Calculated properties

crystal  case  theory  remark  result
metathesis reaction PtHCl(CO)2 + SiH4 → PtH2(CO)2 + SiH3Cl in the gas phase  -  PBE0-D3(BJ)//ωB97X-D3(BJ)  not checked against measurements  transition-state enthalpy at 298 K (relative to the separated reactants, singlet path, step 1 of 2) 58.4 kJ/mol
gas-phase N2H4 activation by MoI4 through oxidative addition to yield Mo(NH2)2I4  -  r²SCAN-D4//ωB97X-D3(BJ)  the same calculation in ωB97M-V missed its lab check on activation energies; DFT didn't confirm the whole path; spin-contaminated  transition-state enthalpy at 298 K (relative to the separated reactants, singlet path, step 1 of 2) 7.6 kJ/mol
metathesis reaction Mo(CH3)3F3 + Al(CH3)3 → Mo(CH3)4F2 + Al(CH3)2F in the gas phase  -  ωB97M-V//ωB97X-D3(BJ)  not checked against measurements  transition-state enthalpy at 298 K (relative to the separated reactants, singlet path, step 2 of 2) -88.2 kJ/mol
the gas-phase ligand exchange Rh(EtCp)(CO)2 + AlCl3 → RhCl(CO)2 + Al(EtCp)Cl2  -  r²SCAN-D4//ωB97X-D3(BJ)  not checked against measurements  transition-state enthalpy at 298 K (relative to the separated reactants, singlet path, step 1 of 2) 12.2 kJ/mol
gas-phase reaction Ru(C2H5)Cp(CO)2 + C6H5OH → Ru(OC6H5)Cp(CO)2 + C2H6  second reactant: a molecular model of a phenolic hydroxyl; surface modeled: an oxidised carbon mask, or a resist  r²SCAN-D4//ωB97X-D3(BJ)  not checked against measurements  transition-state enthalpy at 298 K (relative to the separated reactants, singlet path, step 2 of 2) 91.0 kJ/mol
metathesis reaction HfCl4 + BBr3 → HfBrCl3 + BBr2Cl in the gas phase  -  r²SCAN-D4//ωB97X-D3(BJ)  not checked against measurements  transition-state enthalpy at 298 K (relative to the separated reactants, singlet path, step 1 of 2) 13.4 kJ/mol
metathesis reaction SiH(OCH3)3 + SiH4 → SiH2(OCH3)2 + SiH3OCH3 in the gas phase  -  PBE0-D3(BJ)//ωB97X-D3(BJ)  not checked against measurements; part of the path wasn't followed, so the barrier may be higher  transition-state enthalpy at 298 K (relative to the separated reactants, singlet path) 94.2 kJ/mol
metathesis reaction AlF3 + BBr3 → AlBrF2 + BBr2F in the gas phase  -  r²SCAN-D4//ωB97X-D3(BJ)  not checked against measurements  transition-state enthalpy at 298 K (relative to the separated reactants, singlet path, step 2 of 2) -77.6 kJ/mol